Calculated properties

With transition-state theory on HSE06-D3(BJ)//r²SCAN+rVV10 with a ωB97M-V cluster correction, we obtain for the reaction O-H* + O-B(OiPr)2* → (O)2B(OiPr)* + iPrOH (later ligand exchange; following O-H* + B(OiPr)3 → O-B(OiPr)2* + iPrOH; the grafted B is bonded to one O of the surface) on amorphous SiO₂ with 4.1 × 10¹⁴ OH groups/cm² (computational cell spanning 1.45 nm^2) (remark: r2SCAN+rVV10 missed its lab check on barriers; one patch of a glass that a learned potential made) a base-10 logarithm of the rate constant in s⁻¹ for crossing the activation barrier at 100 °C of -0.2, a base-10 logarithm of the rate constant in s⁻¹ for crossing the activation barrier at 200 °C of 2.4, a base-10 logarithm of the rate constant in s⁻¹ for crossing the activation barrier at 300 °C of 4.1 and a base-10 logarithm of the rate constant in s⁻¹ for crossing the activation barrier at 400 °C of 5.3.